formula	case	theory	remark	oxygen-17 quadrupolar coupling C_Q [MHz]	asymmetry η_Q of the quadrupole coupling tensor
amorphous Ga-Zn-O with Ga:Zn = 5:1	O atom (neighbours Ga at 1.81 Å (which has 3 O), Zn at 1.89 Å (4 O), Ga at 2.00 Å (5 O); 2.78 Å from the defect) at an O vacancy holding one H (charge +1; as H on metal; the missing O was bonded to 3 Ga; nearest metals Ga at 1.6 Å, Ga at 2.0 Å, Ga at 3.0 Å, Ga at 3.1 Å and Zn at 3.3 Å)	LAK on r2SCAN geometries	such values missed their lab check; a learned potential made the glass; includes a lasting rearrangement of the glass	3.30	0.68
amorphous Ga-Zn-O with Ga:Zn = 1:2	O atom (bonded to 1 Ga and 3 Zn; 3.13 Å from the defect) at interstitial H (charge -1; as H on metal; nearest metals Zn at 1.6 Å, Zn at 1.7 Å, Zn at 2.9 Å, Zn at 3.1 Å and Ga at 3.2 Å)	r2SCAN	such values missed their lab check; a learned potential made the glass; usually not the lowest form at this charge	-2.62	0.69